Relaxed structures from a DFT study of Fe on Ga's site next to S on O's site in Ga2O3 (C2/m)

They can include metastable forms and reference structures, such as a clean host or a free molecule. Learned potentials proposed many of the starting structures, and made any amorphous part.

A periodic cell (FeGa67O101S, charge +2, net moment 5 μB), relaxed in HSE06:
170
Lattice="-3.3664 -4.563 -11.2802 -1.3865 -12.168 5.6401 -10.8923 6.084 -5.6401" pbc="T T T"
Ga -13.58 -1.516 -15.25
Ga -13.565 1.525 -15.256
O -13.114 -4.551 -13.483
O -13.105 -1.51 -13.482
O -13.079 1.527 -13.493
Ga -10.2 -3.057 -12.934
Ga -10.206 -0.024 -12.94
O -9.21 -4.576 -12.646
O -9.215 -1.538 -12.635
Ga -13.435 -6.072 -12.336
Ga -13.405 -3.024 -12.319
Ga -13.422 0.015 -12.33
O -11.554 -6.082 -11.65
O -5.411 -4.559 -11.646
O -11.544 -3.052 -11.64
O -11.536 -0.002 -11.634
O -13.622 -7.598 -10.934
O -7.457 -6.094 -10.933
O -13.612 -4.574 -10.927
O -7.463 -3.05 -10.916
O -13.586 -1.511 -10.904
Ga -11.775 -10.678 -10.24
Ga -11.754 -7.6 -10.247
Ga -5.566 -6.015 -10.248
Ga -11.701 -4.576 -10.249
Ga -5.567 -3.024 -10.23
Ga -11.712 -1.522 -10.225
Ga -11.703 1.511 -10.235
Ga -8.969 -9.16 -10.066
O -9.829 -7.589 -9.931
O -3.656 -6.073 -9.922
O -9.789 -4.578 -9.899
O -9.811 -1.536 -9.89
O -9.787 1.517 -9.927
Ga -8.785 -6.092 -9.625
Ga -8.808 -3.051 -9.623
Ga -8.846 -0.015 -9.572
O -12.071 -12.188 -9.067
O -12.046 -9.137 -9.094
O -5.862 -7.525 -9.097
O -12.056 -6.091 -9.079
O -5.921 -4.53 -9.071
O -12.058 -3.061 -9.092
O -12.021 3.04 -9.095
O -5.909 -1.526 -9.045
O -12.038 -0.002 -9.05
O -6.403 -10.117 -8.634
S -7.802 -9.359 -8.146
O -8.358 -12.244 -7.802
O -8.333 -6.063 -7.84
O -8.366 -3.014 -7.843
O -8.381 0.005 -7.81
Ga -11.599 -9.148 -7.32
Ga -5.423 -7.553 -7.303
Ga -11.573 -6.115 -7.315
Ga -5.448 -4.534 -7.301
Ga -11.557 -3.076 -7.345
Ga -5.448 -1.515 -7.27
Ga -11.591 -0.001 -7.274
Ga -11.56 3.055 -7.331
O -4.486 -12.139 -7.082
O -10.539 -7.651 -7.08
O -10.58 -10.66 -7.048
Ga -5.396 -10.593 -7.032
O -4.432 -9.07 -6.96
O -4.446 -6.043 -7.002
O -10.584 -4.593 -7.014
O -4.45 -3.029 -6.999
O -10.635 -1.534 -6.967
O -10.622 1.521 -6.969
O -10.598 4.58 -7.025
Ga -8.688 -13.763 -6.674
Ga -8.676 -4.51 -6.69
Ga -2.532 -3.042 -6.699
Ga -8.702 -1.509 -6.664
Ga -8.698 1.531 -6.665
Ga -8.744 -10.812 -6.527
Fe -8.68 -7.46 -6.544
O -6.799 -13.69 -5.99
O -12.915 -9.126 -6.016
O -6.747 -7.575 -5.959
O -12.913 -6.104 -6.014
O -6.8 -4.547 -6.007
O -6.805 -1.515 -5.99
O -6.814 1.52 -5.977
O -6.794 -10.675 -5.857
O -8.843 -9.148 -5.301
O -2.684 -4.558 -5.293
O -8.872 -3.018 -5.271
O -2.696 -1.522 -5.289
O -8.873 -0.002 -5.254
O -8.876 3.028 -5.267
O -8.863 -12.208 -5.206
O -8.845 -6.031 -5.228
Ga -13.082 -7.617 -4.611
Ga -6.912 -6.068 -4.572
Ga -6.956 -3.024 -4.601
Ga -6.97 -0.002 -4.572
Ga -6.973 3.027 -4.58
Ga -6.955 -12.178 -4.506
Ga -6.958 -9.131 -4.513
O -5.046 -15.21 -4.272
O -5.034 -12.167 -4.277
O -11.155 -7.596 -4.312
O -11.199 -4.543 -4.279
O -5.04 -3.046 -4.268
O -5.05 -0.003 -4.279
O -5.034 -9.137 -4.235
O -5.02 -6.085 -4.249
O -11.254 -1.492 -4.223
O -11.246 1.514 -4.203
Ga -4.061 -13.694 -3.982
Ga -4.032 -10.658 -3.963
Ga -10.197 -9.128 -3.982
Ga -4.038 -7.613 -3.978
Ga -10.221 -6.059 -3.951
Ga -4.032 -4.558 -4.016
Ga -10.217 -3.021 -3.978
Ga -4.054 -1.518 -4.013
Ga -10.208 0.011 -3.969
O -7.307 -4.551 -3.461
O -7.323 -10.644 -3.368
O -7.301 -7.592 -3.414
O -7.298 -1.527 -3.425
O -7.307 1.513 -3.42
O -3.533 -4.577 -2.255
O -3.581 -13.693 -2.216
O -3.59 -10.666 -2.198
O -9.765 -9.129 -2.206
O -3.587 -7.614 -2.185
O -9.742 -6.067 -2.195
O -9.752 -3.026 -2.211
O -3.586 -1.516 -2.238
O -3.578 1.486 -2.212
Ga -6.877 -4.554 -1.703
Ga -6.831 -1.531 -1.654
Ga -6.842 -10.644 -1.605
Ga -6.85 -7.59 -1.631
O -5.842 -12.164 -1.362
O -5.854 -6.058 -1.371
O -12.01 -4.535 -1.394
O -5.845 -3.063 -1.368
O -5.854 -9.111 -1.346
Ga -3.926 -12.19 -1.051
Ga -3.96 -9.162 -1.071
Ga -10.085 -7.605 -1.052
Ga -3.928 -6.079 -1.097
Ga -3.911 -3.032 -1.142
Ga -3.936 -0.02 -1.053
Ga -10.098 -4.548 -1.049
O -2.042 -9.173 -0.427
O -8.217 -7.624 -0.368
O -8.185 -4.552 -0.373
O -2.029 -3.016 -0.409
O -2.03 -6.086 -0.247
O -4.063 -4.549 0.218
O -4.09 -10.648 0.361
O -4.068 -7.56 0.415
O -10.254 -6.074 0.355
Ga -2.17 -7.763 0.852
Ga -2.216 -10.693 1.047
Ga -2.189 -4.416 0.951
O -6.495 -6.162 1.286
O -6.433 -9.139 1.377
Ga -5.443 -10.659 1.658
Ga -5.445 -7.631 1.699
O -2.532 -12.187 2.2
O -2.552 -9.112 2.167
Ga -2.088 -12.155 3.98
Ga -2.126 -9.108 3.958

A periodic cell (FeGa67O101S, net moment 5 μB), relaxed in HSE06:
170
Lattice="-3.3664 -4.563 -11.2802 -1.3865 -12.168 5.6401 -10.8923 6.084 -5.6401" pbc="T T T"
Ga -13.556 1.526 -15.259
O -13.122 -4.558 -13.49
O -13.115 -1.525 -13.486
O -13.092 1.52 -13.49
Ga -10.214 -3.056 -12.934
Ga -10.21 -0.018 -12.94
O -9.222 -4.575 -12.647
O -9.224 -1.539 -12.64
Ga -13.458 -6.076 -12.338
Ga -13.465 -3.042 -12.329
Ga -13.448 -0.003 -12.337
O -11.569 -6.075 -11.66
O -5.408 -4.568 -11.646
O -11.563 -3.046 -11.646
O -11.555 -0.008 -11.65
O -13.609 -7.61 -10.921
O -7.46 -6.091 -10.919
O -13.614 -4.56 -10.919
O -7.468 -3.054 -10.912
O -13.611 -1.521 -10.921
Ga -11.742 -7.592 -10.25
Ga -5.551 -6.072 -10.254
Ga -11.739 -10.663 -10.24
Ga -11.721 -4.557 -10.247
Ga -5.566 -3.041 -10.232
Ga -11.723 -1.524 -10.242
Ga -11.71 1.518 -10.246
O -9.835 -7.567 -9.977
Ga -8.899 -9.127 -9.905
O -3.636 -6.072 -9.933
O -9.806 -4.562 -9.913
O -9.81 -1.525 -9.909
O -9.798 1.516 -9.915
Ga -8.805 -6.077 -9.623
Ga -8.819 -3.043 -9.622
Ga -8.831 -0.009 -9.595
O -12.061 -12.177 -9.07
O -12.041 -9.128 -9.09
O -5.816 -7.579 -9.111
O -12.069 -6.075 -9.086
O -5.901 -4.558 -9.082
O -12.06 -3.041 -9.079
O -5.903 -1.525 -9.065
O -12.049 0 -9.089
O -12.035 3.042 -9.089
S -7.907 -9.14 -7.96
O -8.351 -3.014 -7.851
O -8.365 -12.229 -7.819
O -8.366 -6.023 -7.842
O -8.349 0.008 -7.834
Ga -5.458 -13.69 -7.295
Ga -5.484 -10.646 -7.296
Ga -11.601 -9.138 -7.313
Ga -5.481 -7.606 -7.297
Ga -11.617 -6.067 -7.314
Ga -5.45 -4.561 -7.306
Ga -11.597 -3.035 -7.306
Ga -5.445 -1.522 -7.291
Ga -11.583 0.004 -7.317
Ga -11.577 3.042 -7.315
O -4.476 -12.168 -7.005
O -10.607 -10.658 -7.016
O -4.488 -9.126 -6.999
O -10.632 -7.601 -7.035
O -4.469 -6.084 -7.014
O -10.612 -4.557 -7.011
O -4.454 -3.043 -7.015
O -10.601 -1.518 -7.025
O -10.592 1.521 -7.029
O -10.595 4.565 -7.025
Ga -8.69 -13.741 -6.678
Ga -8.689 -4.51 -6.682
Ga -2.542 -3.045 -6.69
Ga -8.69 -1.505 -6.681
Ga -8.687 1.524 -6.669
Ga -8.723 -10.761 -6.571
Fe -8.748 -7.489 -6.583
O -6.798 -13.712 -5.991
O -12.929 -9.13 -6.009
O -12.937 -6.08 -5.999
O -6.793 -4.542 -6.01
O -6.794 -1.515 -6.002
O -6.794 1.521 -5.987
O -6.764 -10.718 -5.917
O -6.756 -7.546 -5.917
O -2.702 -4.56 -5.299
O -8.848 -3.03 -5.283
O -2.703 -1.521 -5.278
O -8.848 0 -5.273
O -8.847 3.042 -5.27
O -8.862 -12.201 -5.24
O -8.846 -9.153 -5.224
O -8.854 -6.015 -5.224
Ga -6.932 -12.175 -4.559
Ga -13.091 -7.605 -4.599
Ga -6.934 -6.077 -4.571
Ga -6.948 -3.032 -4.608
Ga -6.961 0 -4.586
Ga -6.957 3.036 -4.585
Ga -6.96 -9.128 -4.549
O -5.037 -15.208 -4.266
O -11.171 -7.604 -4.283
O -5.029 -6.073 -4.254
O -11.192 -4.557 -4.264
O -5.037 -3.032 -4.283
O -11.164 -1.536 -4.294
O -5.047 0.002 -4.269
O -11.163 1.523 -4.302
O -5.025 -12.178 -4.235
O -5.046 -9.129 -4.243
Ga -4.044 -13.696 -3.969
Ga -4.051 -10.647 -3.969
Ga -10.203 -9.133 -3.953
Ga -4.059 -7.606 -3.985
Ga -10.214 -6.073 -3.951
Ga -4.044 -4.551 -4.012
Ga -10.187 -3.047 -3.982
Ga -4.052 -1.513 -3.991
Ga -10.205 -0.005 -3.985
Ga -10.199 3.047 -3.981
O -7.295 -10.655 -3.397
O -7.301 -7.596 -3.402
O -7.293 -4.548 -3.448
O -7.297 -1.524 -3.436
O -7.301 1.516 -3.428
O -3.554 -4.558 -2.258
O -3.577 -13.692 -2.198
O -3.593 -10.645 -2.192
O -9.742 -9.128 -2.187
O -3.593 -7.613 -2.21
O -9.737 -6.082 -2.191
O -9.74 -3.041 -2.206
O -3.59 -1.519 -2.218
O -3.597 1.49 -2.202
Ga -6.845 -4.559 -1.684
Ga -6.842 -1.532 -1.659
Ga -6.83 -10.646 -1.631
Ga -6.83 -7.597 -1.634
O -5.842 -12.172 -1.356
O -5.838 -6.069 -1.38
O -11.99 -4.564 -1.37
O -5.839 -3.049 -1.388
O -5.846 -9.121 -1.347
Ga -3.904 -6.078 -1.096
Ga -3.905 -3.048 -1.097
Ga -3.932 -12.168 -1.042
Ga -3.936 -9.122 -1.034
Ga -10.075 -7.609 -1.038
Ga -10.078 -4.559 -1.047
Ga -3.942 -0.02 -1.039
O -2.044 -9.124 -0.364
O -8.192 -7.612 -0.36
O -2.033 -6.085 -0.39
O -8.179 -4.56 -0.376
O -2.03 -3.036 -0.39
O -4.073 -4.56 0.243
O -4.097 -10.647 0.373
O -4.093 -7.597 0.372
O -10.236 -6.079 0.363
Ga -2.189 -7.621 1.029
Ga -2.181 -4.563 1.026
Ga -2.212 -10.647 1.055
O -6.466 -6.124 1.309
O -6.43 -9.126 1.384
Ga -5.445 -10.647 1.665
Ga -5.429 -7.608 1.679
O -2.535 -12.174 2.204
O -2.545 -9.13 2.208
O -2.438 -6.111 2.168
Ga -2.084 -12.169 3.98

A periodic cell (FeGa67O101S, charge -1, net moment 4 μB), relaxed in HSE06:
170
Lattice="-3.3664 -4.563 -11.2802 -1.3865 -12.168 5.6401 -10.8923 6.084 -5.6401" pbc="T T T"
Ga -13.551 1.523 -15.259
O -13.122 -4.56 -13.494
O -13.116 -1.528 -13.486
O -13.094 1.514 -13.488
Ga -10.219 -3.057 -12.932
Ga -10.217 -0.02 -12.938
O -9.22 -4.572 -12.653
O -9.232 -1.541 -12.636
Ga -13.459 -6.079 -12.341
Ga -13.479 -3.045 -12.33
Ga -13.463 -0.009 -12.335
O -11.569 -6.076 -11.667
O -11.573 -3.045 -11.65
O -5.402 -4.565 -11.648
O -11.566 -0.015 -11.649
O -13.6 -7.611 -10.927
O -7.455 -6.086 -10.925
O -13.618 -4.559 -10.923
O -7.468 -3.057 -10.904
O -13.622 -1.523 -10.921
Ga -11.723 -4.557 -10.25
Ga -11.735 -10.663 -10.242
Ga -11.729 -7.593 -10.246
Ga -5.551 -6.07 -10.25
Ga -5.554 -3.037 -10.234
Ga -11.73 -1.525 -10.245
Ga -11.717 1.516 -10.246
O -9.822 -7.566 -9.973
Ga -8.876 -9.126 -9.866
O -3.63 -6.073 -9.937
O -9.814 -4.558 -9.935
O -9.817 -1.529 -9.908
O -9.815 1.505 -9.902
Ga -8.794 -6.067 -9.603
Ga -8.823 -3.048 -9.612
Ga -8.833 -0.014 -9.595
O -12.065 -12.178 -9.07
O -12.056 -9.135 -9.098
O -5.806 -7.58 -9.114
O -12.082 -6.07 -9.096
O -5.87 -4.549 -9.09
O -12.069 -3.039 -9.082
O -5.89 -1.527 -9.061
O -12.062 -0.002 -9.09
O -12.037 3.044 -9.088
S -7.879 -9.182 -7.948
O -8.279 -5.933 -7.881
O -8.37 -12.241 -7.807
O -8.353 -2.999 -7.847
O -8.352 0.009 -7.832
Ga -5.455 -13.69 -7.293
Ga -5.5 -10.644 -7.3
Ga -11.607 -9.135 -7.317
Ga -5.512 -7.613 -7.288
Ga -11.617 -6.071 -7.318
Ga -5.454 -4.564 -7.306
Ga -11.597 -3.035 -7.311
Ga -5.438 -1.524 -7.287
Ga -11.587 0.005 -7.322
Ga -11.577 3.041 -7.316
O -4.476 -12.167 -7.009
O -10.622 -10.663 -7.014
O -4.492 -9.128 -7.007
O -10.68 -7.601 -7.048
O -4.477 -6.092 -7.021
O -10.62 -4.554 -7.02
O -4.448 -3.044 -7.017
O -10.605 -1.515 -7.03
O -10.595 1.519 -7.029
O -10.594 4.564 -7.023
Ga -8.695 -13.74 -6.664
Ga -8.681 -4.533 -6.685
Ga -2.542 -3.049 -6.686
Ga -8.691 -1.508 -6.677
Ga -8.688 1.522 -6.665
Ga -8.729 -10.751 -6.552
Fe -8.745 -7.515 -6.599
O -6.79 -13.721 -5.987
O -12.938 -9.142 -6.003
O -12.941 -6.072 -5.994
O -6.767 -4.512 -5.996
O -6.785 -1.501 -6.001
O -6.79 1.522 -5.983
O -6.741 -10.743 -5.9
O -6.719 -7.56 -5.872
O -2.711 -4.564 -5.297
O -8.841 -3.009 -5.285
O -2.697 -1.519 -5.275
O -8.848 0.004 -5.273
O -8.846 3.039 -5.267
O -8.862 -12.224 -5.235
O -8.837 -9.265 -5.175
O -8.835 -5.925 -5.208
Ga -6.921 -12.174 -4.552
Ga -6.972 -9.126 -4.553
Ga -13.078 -7.607 -4.603
Ga -6.958 -6.078 -4.578
Ga -6.942 -3.034 -4.61
Ga -6.956 0 -4.587
Ga -6.957 3.037 -4.584
O -5.022 -15.207 -4.267
O -11.16 -7.608 -4.275
O -11.196 -4.56 -4.258
O -5.029 -3.019 -4.279
O -11.156 -1.545 -4.304
O -5.041 0.01 -4.263
O -11.16 1.522 -4.31
O -5.009 -12.187 -4.226
O -5.048 -9.134 -4.226
O -5.038 -6.067 -4.239
Ga -4.024 -13.699 -3.965
Ga -4.051 -10.648 -3.966
Ga -10.199 -9.147 -3.952
Ga -4.075 -7.603 -3.985
Ga -10.189 -6.073 -3.971
Ga -4.054 -4.548 -4.008
Ga -10.178 -3.056 -3.991
Ga -4.043 -1.504 -3.987
Ga -10.21 -0.009 -3.987
Ga -10.2 3.044 -3.98
O -7.268 -10.667 -3.381
O -7.321 -7.598 -3.389
O -7.273 -4.537 -3.436
O -7.29 -1.521 -3.436
O -7.3 1.516 -3.428
O -3.555 -4.553 -2.256
O -3.567 -13.696 -2.192
O -3.593 -10.644 -2.186
O -9.75 -9.132 -2.179
O -3.597 -7.611 -2.209
O -9.742 -6.084 -2.194
O -9.739 -3.043 -2.211
O -3.583 -1.514 -2.215
O -3.598 1.492 -2.193
Ga -6.833 -4.557 -1.676
Ga -6.839 -1.531 -1.659
Ga -6.819 -10.649 -1.621
Ga -6.83 -7.597 -1.633
O -5.835 -6.072 -1.373
O -11.987 -4.564 -1.369
O -5.832 -3.042 -1.384
O -5.833 -12.176 -1.343
O -5.845 -9.119 -1.334
Ga -3.904 -6.074 -1.093
Ga -10.071 -4.561 -1.053
Ga -3.902 -3.043 -1.089
Ga -3.925 -12.169 -1.036
Ga -3.937 -9.118 -1.03
Ga -10.074 -7.608 -1.043
Ga -3.94 -0.02 -1.031
O -2.045 -9.121 -0.365
O -8.191 -7.614 -0.357
O -2.034 -6.086 -0.397
O -8.176 -4.56 -0.379
O -2.025 -3.035 -0.39
O -4.069 -4.557 0.243
O -4.097 -10.641 0.381
O -4.092 -7.595 0.38
O -10.234 -6.083 0.359
Ga -2.182 -7.628 1.025
Ga -2.183 -4.565 1.03
Ga -2.208 -10.651 1.057
O -6.466 -6.118 1.309
O -6.43 -9.118 1.391
Ga -5.442 -10.637 1.675
Ga -5.428 -7.597 1.693
O -2.536 -12.179 2.206
O -2.543 -9.133 2.21
O -2.399 -6.123 2.156
Ga -2.079 -12.169 3.979

A periodic cell (FeGa67O101S, charge +2, net moment 5 μB), relaxed in DD-r2SCAN (26.5% exact exchange):
170
Lattice="-3.3153 -4.5262 -11.2031 -1.3831 -12.0698 5.6015 -10.7797 6.0349 -5.6015" pbc="T T T"
Ga -13.406 1.515 -15.151
Ga -13.419 -1.502 -15.146
O -12.958 -4.512 -13.39
O -12.949 -1.495 -13.39
O -12.922 1.517 -13.401
Ga -10.094 -0.022 -12.854
Ga -10.086 -3.03 -12.847
O -9.099 -4.537 -12.563
O -9.104 -1.523 -12.553
Ga -13.283 -6.023 -12.253
Ga -13.255 -2.997 -12.234
Ga -13.271 0.017 -12.244
O -11.423 -6.031 -11.568
O -5.337 -4.52 -11.563
O -11.411 -3.024 -11.557
O -11.404 0 -11.551
O -13.477 -7.535 -10.864
O -7.37 -6.045 -10.862
O -13.468 -4.533 -10.857
O -7.376 -3.025 -10.844
O -13.441 -1.496 -10.834
Ga -11.652 -10.592 -10.171
Ga -11.63 -7.534 -10.177
Ga -5.495 -5.967 -10.179
Ga -11.575 -4.535 -10.179
Ga -5.498 -2.999 -10.16
Ga -11.585 -1.508 -10.155
Ga -11.576 1.502 -10.165
Ga -8.878 -9.084 -10.016
O -9.725 -7.522 -9.864
O -3.604 -6.022 -9.852
O -9.678 1.506 -9.858
O -9.683 -4.539 -9.83
O -9.703 -1.523 -9.82
Ga -8.68 -6.04 -9.558
Ga -8.703 -3.025 -9.557
Ga -8.741 -0.015 -9.507
O -11.952 -12.088 -9.006
O -11.926 -9.061 -9.034
O -5.793 -7.461 -9.033
O -11.939 -6.038 -9.018
O -5.856 -4.493 -9.009
O -11.938 -3.033 -9.029
O -5.845 -1.513 -8.983
O -11.915 0 -8.988
O -11.898 3.019 -9.032
O -6.321 -10.039 -8.587
S -7.719 -9.287 -8.105
O -8.257 -12.146 -7.751
O -8.23 -6.008 -7.789
O -8.265 -2.988 -7.79
O -8.28 0.006 -7.759
Ga -5.432 -13.561 -7.272
Ga -11.484 -9.074 -7.273
Ga -5.359 -7.487 -7.253
Ga -11.458 -6.064 -7.267
Ga -5.389 -4.494 -7.252
Ga -11.442 -3.05 -7.293
Ga -11.443 3.032 -7.28
Ga -5.388 -1.5 -7.221
Ga -11.477 0.001 -7.224
O -4.426 -12.043 -7.034
O -10.467 -10.573 -7.004
Ga -5.329 -10.509 -6.989
O -10.43 -7.588 -7.04
O -4.387 -5.989 -6.954
O -10.472 -4.554 -6.969
O -4.392 -3.001 -6.953
O -10.483 4.545 -6.981
O -4.375 -8.994 -6.916
O -10.521 -1.52 -6.922
O -10.508 1.51 -6.925
Ga -2.495 -3.015 -6.652
Ga -8.593 -13.65 -6.627
Ga -8.581 -4.474 -6.644
Ga -8.608 -1.495 -6.619
Ga -8.603 1.519 -6.621
Ga -8.647 -10.725 -6.485
Fe -8.583 -7.407 -6.504
O -12.78 -9.05 -5.971
O -12.778 -6.052 -5.969
O -6.721 -4.508 -5.963
O -6.721 -13.577 -5.944
O -6.667 -7.513 -5.917
O -6.728 -1.501 -5.946
O -6.736 1.509 -5.935
O -6.718 -10.588 -5.824
O -8.751 -9.074 -5.269
O -2.651 -4.518 -5.259
O -2.663 -1.507 -5.256
O -8.772 -12.111 -5.175
O -8.754 -5.979 -5.198
O -8.781 -2.991 -5.24
O -8.782 0 -5.223
O -8.785 3.005 -5.236
Ga -12.951 -7.552 -4.58
Ga -6.884 -2.997 -4.571
Ga -6.902 3.004 -4.552
Ga -6.882 -12.08 -4.478
Ga -6.882 -9.055 -4.485
Ga -6.842 -6.016 -4.543
Ga -6.897 0 -4.543
O -11.042 -7.532 -4.282
O -4.993 -15.085 -4.24
O -4.98 -12.065 -4.245
O -4.98 -9.061 -4.205
O -4.968 -6.033 -4.215
O -11.088 -4.502 -4.247
O -4.987 -3.019 -4.236
O -11.141 -1.475 -4.189
O -4.997 -0.001 -4.247
O -11.132 1.504 -4.171
Ga -4.011 -13.581 -3.954
Ga -10.088 -9.052 -3.956
Ga -3.982 -4.519 -3.988
Ga -10.107 -2.993 -3.951
Ga -4.004 -1.503 -3.985
Ga -3.98 -10.57 -3.935
Ga -3.988 -7.548 -3.949
Ga -10.11 -6.006 -3.925
Ga -10.097 0.014 -3.941
O -7.233 -7.528 -3.393
O -7.242 -4.511 -3.44
O -7.231 -1.512 -3.401
O -7.241 1.502 -3.398
O -7.254 -10.556 -3.35
O -3.535 -13.58 -2.201
O -3.544 -10.576 -2.181
O -9.66 -9.054 -2.193
O -3.54 -7.549 -2.17
O -9.636 -6.016 -2.181
O -3.486 -4.537 -2.239
O -9.644 -3.001 -2.197
O -3.539 -1.501 -2.223
O -3.532 1.477 -2.197
Ga -6.817 -4.514 -1.696
Ga -6.778 -10.555 -1.598
Ga -6.787 -7.525 -1.622
Ga -6.768 -1.517 -1.643
O -5.781 -12.062 -1.356
O -5.795 -6.005 -1.364
O -11.891 -4.498 -1.388
O -5.785 -3.038 -1.361
O -5.794 -9.033 -1.341
Ga -3.917 -9.084 -1.061
Ga -3.886 -6.027 -1.089
Ga -3.869 -3.004 -1.131
Ga -3.885 -12.088 -1.043
Ga -9.986 -7.543 -1.046
Ga -9.999 -4.51 -1.042
Ga -3.895 -0.017 -1.045
O -2.02 -9.095 -0.417
O -8.138 -7.562 -0.365
O -8.102 -4.514 -0.367
O -2.006 -2.989 -0.401
O -2.009 -6.033 -0.243
O -4.027 -4.509 0.216
O -10.161 -6.023 0.347
O -4.054 -10.559 0.355
O -4.034 -7.495 0.41
Ga -2.153 -7.693 0.854
Ga -2.171 -4.382 0.948
Ga -2.197 -10.602 1.038
O -6.443 -6.115 1.274
O -6.379 -9.065 1.369
Ga -5.39 -10.571 1.648
Ga -5.395 -7.568 1.687
O -2.518 -12.085 2.184
O -2.54 -9.035 2.154
Ga -2.08 -12.055 3.951

A periodic cell (FeGa67O101S, net moment 5 μB), relaxed in DD-r2SCAN (26.5% exact exchange):
170
Lattice="-3.3153 -4.5262 -11.2031 -1.3831 -12.0698 5.6015 -10.7797 6.0349 -5.6015" pbc="T T T"
Ga -13.398 1.516 -15.152
O -12.97 -4.52 -13.397
O -12.963 -1.512 -13.393
O -12.938 1.509 -13.396
Ga -10.102 -3.031 -12.845
Ga -10.098 -0.019 -12.85
O -9.111 -4.537 -12.561
O -9.114 -1.526 -12.554
Ga -13.309 -6.026 -12.252
Ga -13.3 -0.002 -12.25
Ga -13.318 -3.017 -12.243
O -11.439 -6.024 -11.576
O -5.336 -4.53 -11.561
O -11.433 -3.02 -11.562
O -11.425 -0.007 -11.565
O -13.466 -7.548 -10.848
O -7.374 -6.043 -10.845
O -13.471 -4.522 -10.847
O -7.382 -3.03 -10.839
O -13.468 -1.508 -10.849
Ga -11.615 -10.577 -10.169
Ga -11.618 -7.529 -10.178
Ga -5.482 -6.022 -10.184
Ga -11.595 -4.519 -10.176
Ga -5.499 -3.016 -10.159
Ga -11.598 -1.511 -10.171
Ga -11.585 1.506 -10.175
O -9.73 -7.502 -9.908
O -3.586 -6.02 -9.863
Ga -8.804 -9.053 -9.846
O -9.7 -4.525 -9.841
O -9.704 -1.513 -9.837
O -9.692 1.503 -9.843
Ga -8.701 -6.027 -9.553
Ga -8.715 -3.018 -9.553
Ga -8.727 -0.009 -9.527
O -11.942 -12.078 -9.006
O -11.92 -9.054 -9.026
O -5.746 -7.515 -9.047
O -11.951 -6.024 -9.022
O -5.839 -4.522 -9.017
O -11.94 -3.016 -9.016
O -5.842 -1.513 -9
O -11.928 0.001 -9.025
O -11.914 3.019 -9.025
S -7.823 -9.071 -7.914
O -8.265 -12.132 -7.764
O -8.263 -5.97 -7.786
O -8.25 -2.989 -7.796
O -8.248 0.008 -7.779
Ga -11.485 -9.063 -7.262
Ga -11.502 -6.016 -7.262
Ga -5.392 -4.524 -7.254
Ga -11.48 -3.009 -7.255
Ga -11.466 0.005 -7.267
Ga -11.46 3.018 -7.264
Ga -5.401 -13.579 -7.244
Ga -5.426 -10.56 -7.245
Ga -5.421 -7.542 -7.246
Ga -5.388 -1.509 -7.24
O -4.421 -12.07 -6.956
O -10.495 -10.573 -6.966
O -4.434 -9.052 -6.951
O -10.523 -7.536 -6.987
O -4.414 -6.034 -6.965
O -10.498 -4.519 -6.964
O -4.4 -3.017 -6.967
O -10.486 -1.505 -6.98
O -10.478 1.509 -6.984
O -10.481 4.529 -6.979
Ga -8.596 -13.63 -6.629
Ga -8.595 -4.472 -6.634
Ga -2.506 -3.019 -6.642
Ga -8.595 -1.492 -6.633
Ga -8.592 1.512 -6.621
Ga -8.629 -10.676 -6.525
Fe -8.651 -7.431 -6.53
O -12.796 -9.056 -5.962
O -12.804 -6.029 -5.952
O -6.716 -4.504 -5.961
O -6.717 -1.501 -5.955
O -6.722 -13.601 -5.944
O -6.689 -10.631 -5.872
O -6.679 -7.484 -5.871
O -6.718 1.51 -5.941
O -2.671 -4.522 -5.264
O -8.773 -12.104 -5.206
O -8.757 -9.078 -5.19
O -8.766 -5.962 -5.188
O -8.758 -3.004 -5.249
O -2.672 -1.508 -5.244
O -8.759 0.001 -5.239
O -8.758 3.018 -5.237
Ga -12.962 -7.543 -4.568
Ga -6.877 -3.006 -4.575
Ga -6.89 0.001 -4.553
Ga -6.886 3.013 -4.553
Ga -6.863 -12.078 -4.526
Ga -6.887 -9.055 -4.516
Ga -6.863 -6.024 -4.537
O -11.052 -1.524 -4.263
O -11.052 1.512 -4.272
O -4.987 -15.084 -4.232
O -4.974 -12.079 -4.2
O -4.994 -9.055 -4.209
O -11.061 -7.543 -4.248
O -4.977 -6.022 -4.218
O -11.082 -4.519 -4.23
O -4.986 -3.006 -4.248
O -4.995 0.004 -4.235
Ga -4.011 -7.543 -3.956
Ga -3.995 -4.513 -3.982
Ga -10.078 -3.023 -3.953
Ga -4.003 -1.499 -3.961
Ga -10.099 -0.004 -3.957
Ga -10.092 3.023 -3.952
Ga -3.997 -13.584 -3.939
Ga -4.002 -10.561 -3.94
Ga -10.097 -9.059 -3.923
Ga -10.109 -6.023 -3.92
O -7.23 -10.568 -3.372
O -7.234 -7.533 -3.377
O -7.228 -4.508 -3.422
O -7.231 -1.511 -3.409
O -7.235 1.505 -3.402
O -3.533 -13.581 -2.181
O -3.548 -10.558 -2.176
O -9.637 -9.054 -2.172
O -3.548 -7.552 -2.194
O -9.634 -6.032 -2.174
O -3.509 -4.521 -2.24
O -9.637 -3.016 -2.189
O -3.545 -1.505 -2.201
O -3.552 1.478 -2.185
Ga -6.785 -4.521 -1.671
Ga -6.768 -10.559 -1.619
Ga -6.768 -7.534 -1.622
Ga -6.78 -1.519 -1.645
O -5.779 -6.018 -1.372
O -11.875 -4.527 -1.362
O -5.78 -3.024 -1.379
O -5.784 -12.072 -1.348
O -5.788 -9.047 -1.34
Ga -3.864 -6.029 -1.086
Ga -3.864 -3.022 -1.086
Ga -3.893 -12.069 -1.032
Ga -3.897 -9.048 -1.026
Ga -9.977 -7.547 -1.03
Ga -9.981 -4.521 -1.037
Ga -3.901 -0.019 -1.029
O -2.023 -9.05 -0.357
O -8.113 -7.551 -0.353
O -2.01 -6.036 -0.384
O -8.099 -4.522 -0.368
O -2.007 -3.011 -0.383
O -4.036 -4.522 0.241
O -4.063 -10.56 0.368
O -4.057 -7.533 0.367
O -10.144 -6.028 0.358
Ga -2.195 -10.56 1.049
Ga -2.169 -7.559 1.022
Ga -2.164 -4.526 1.019
O -6.413 -6.078 1.3
O -6.375 -9.051 1.379
Ga -5.392 -10.56 1.657
Ga -5.376 -7.546 1.67
O -2.524 -12.075 2.191
O -2.533 -9.055 2.195
O -2.416 -6.063 2.155
Ga -2.078 -12.07 3.954
